Computed values

## amorphous Ga-Zn oxide (Ga:Zn = 1:2)
DFT (r2SCAN) results
remark: a learned potential made the glass
mean Ga-O bond distance: 1.869 Å
mean Zn-O bond distance: 1.999 Å
mean CN(Ga): 4.14
mean CN(Zn): 4.07
mean CN(O): 3.51

## AlMe3 adsorbed on α-cristobalite SiO2(101) with 4.9 F per nm², coverage 0.61 per nm², intact
r2SCAN+rVV10 results
remark: not checked against measurements
ΔE_ads relative to ½ Al2(CH3)6(g): 0.03 eV

## amorphous Al2O3 with 7.2×10¹⁴ OH/cm², reaction O-[C3H7Cl2Si]* + MoO2Cl2 → O-MoOCl2(O[C3H7Cl2Si])* at a full inhibitor layer of trichloro(propyl)silane (bound by Si(nPr)Cl3 + H* → SiC3H7Cl2* + HCl; 2.7 per nm²), less one molecule per cell,, 1.11 nm² surface unit cell
r2SCAN+rVV10 results
remark: not checked against measurements; from a constrained structure, not a true saddle; one patch of a glass that a learned potential made; the slab has a lower form
transition-state energy referenced to the reactants at infinite separation: -0.12 eV
barrier height measured from the adsorbed state: 1.01 eV

## single Pt atom on unsupported 1H-phase TaS2 monolayer with one substitutional O at an upper-face S site, at the first-order saddle point of the penetration path
rev-vdW-DF2 results
energy required to deform the sheet: 4.60 eV

## non-crystalline In–Ga–Zn oxide with [In]:[Ga]:[Zn] = 1:4:1, Ga atom (neighbours O at 1.86, 1.92, 1.95, 1.99 and 2.02 Å; nearest metal Ga at 2.83 Å; 2.03 Å from the defect) at an O vacancy (charge +1; the missing O was bonded to 3 Ga; nearest metals Ga at 1.7 Å, Ga at 2.0 Å, Ga at 2.1 Å, Ga at 2.8 Å and Ga at 3.4 Å)
LAK on r2SCAN geometries results
remark: not checked against measurements; a learned potential made the glass; the isotropic part lacks core polarization; this form is never the stable one in HSE06
a_iso for ⁶⁹Ga: 60.0 MHz
⁶⁹Ga hyperfine tensor principal component with the smallest absolute value: 51.0 MHz
intermediate-magnitude principal component of the gallium-69 hyperfine interaction: 51.0 MHz
largest-magnitude principal component of the gallium-69 hyperfine interaction: 77.0 MHz

## aqueous-phase reaction between H2O and Si(SiH3)4 forming Si(OH)(SiH3)3 and SiH4, undissociated solutes at 1 mol L⁻¹ in pure water, no explicit solvent molecules
ωB97M-V/C-PCM//B3LYP-D4 results
remark: checked against only a few measurements
Gibbs free energy of reaction at 25 °C: -51.3 kJ/mol

## elemental silicon (Si), substitutional Li
hybrid DFT (HSE06) results
donor level (+/0) above E_v: 0.18 eV
donor level (+/0) below E_c: 0.96 eV
acceptor level (0/-) above E_v: 0.58 eV
acceptor level (0/-) below E_c: 0.56 eV
lab value: Si (Fd-3m): defect level below the conduction band = 0.033 eV (for Li, 300 K, donor); Si (diamond, Fd-3m): defect level below the conduction band = 0.033 eV (for Li, donor)

## amorphous Si3N4 with 4.3 NH2 and 4.3 NH per nm², trichloro(cyclopentadienyl)hafnium adsorbed on a full inhibitor layer of acetylacetone (enol) (bound by Hacac + NH2* → C5H7O2* + NH3; 3.4 per nm²), less one molecule per cell,, 1.16 nm² cell, gas at 10 Pa
transition-state theory on r2SCAN+rVV10 results
remark: not checked against measurements; one patch of a glass that a learned potential made; the slab has a lower form; with estimated vibrations
log10 θ_eq of the intact molecule at 250 °C, neglecting reactions: -6.8

## single adsorbed Ru atom on Ru(0001) surface-alloyed with W to 25% of the top layer
r2SCAN+rVV10 results
remark: the program warned about an electronic state; the added element's arrangement is assumed
shortest adatom–W bond length at the global-minimum site: 2.35 Å
adatom height at the lowest-energy site, relative to the outermost atom of the clean surface: 1.78 Å
Bader charge at the lowest-energy site: -0.24 e
adatom spin moment magnitude (Hirshfeld) at the preferred adsorption site: 0.00 Bohr magnetons

## Ti(CH3)Cl3/SiH4 thermal ALD process for TiSi2 on Si-terminated TiSi2(111) (C54 phase), doses: 10 Pa for 2 s then 100 Pa for 10 s, with 5 s purges
a mean-field microkinetic model on optB88-vdW//rev-vdW-DF2 (worse than guessing on published processes) results
remark: this model missed its lab check; the model has no sink for the precursor's carbon, so any that stays limits growth; saturation is unsure, as dense layers rebuild the surface; no growth of TiSi2, with solid SiC favoured; that may be false, as this functional puts deposition too far uphill
net number of Si atoms deposited per unit area per cycle at 100 °C: 0.00 atoms/nm²
net number of Ti atoms deposited per unit area per cycle at 100 °C: 0.00 atoms/nm²
net number of Si atoms deposited per unit area per cycle at 200 °C: 0.00 atoms/nm²
net number of Ti atoms deposited per unit area per cycle at 200 °C: 0.00 atoms/nm²
net number of Si atoms deposited per unit area per cycle at 300 °C: 0.00 atoms/nm²
net number of Ti atoms deposited per unit area per cycle at 300 °C: 0.00 atoms/nm²

## dissociative attachment process e + TaHCl2 → Cl + TaHCl⁻ in the gas phase
ωB97M-V//ωB97X-D3(BJ) results
remark: not checked against measurements; a ground state's spin is unsure
thermochemical threshold at 0 K: 3.82 eV

## Si-doped Σ9 (114)[1-10] symmetric tilt grain boundary of fcc Rh, Rh-site substitution, d = 1.1 Å from the GB plane, GB area per solute 1.23 nm²
DFT (r2SCAN) results
remark: this method missed its lab check
solute segregation energy, referenced to a substitutional site in bulk Rh (negative values favour segregation): -0.27 eV

## two-atom system of uncharged O and Mg in free space, lowest-energy electronic solution found, head-on encounter, energy as E_CM
scalar-relativistic CCSD(T) results
remark: not checked against measurements
minimum internuclear distance at a collision energy of 3000 eV: 0.1723 Å

## non-crystalline In–Ga–Zn oxide with [In]:[Ga]:[Zn] = 4:2:3, Zn atom (neighbours O at 1.80, 1.87 and 1.97 Å; nearest metal In at 2.99 Å), quenched, defect-free, sample ID 1
HSE06 ΔSCF on r2SCAN geometries results
remark: not checked against measurements; a learned potential made the glass
Zn 2p binding energy relative to the average for zinc in the defect-free film: 0.83 eV

## Ge dangling bond with mixed back-bonding (two O, one Ge) near GeO2-covered Ge(001), model 2, 1.2 angstroms inside the GeO2 (amorphous) from interface 1
DFT (r2SCAN) results
remark: one site in one model; the same calculation in HSE06 missed its lab check
U_eff (q = 0): -0.17 eV

## regular Si-O bond near the interface of nitrided SiO2 on 4H-SiC(11-20), 0.7 Å into the amorphous SiO2 from interface 1, total charge 0, reaction: Si-O + H2O → Si-OH + H-O
hybrid DFT (HSE06) results
remark: one path at one site in one model; may include a change elsewhere in the stack; not checked against measurements
initial-state energy relative to the isolated neutral site and gas-phase H2O: 0.93 eV
transition-state energy relative to the isolated neutral site and gas-phase H2O: 2.21 eV
E_FS − E(site⁰) − E(H2O, gas): 1.93 eV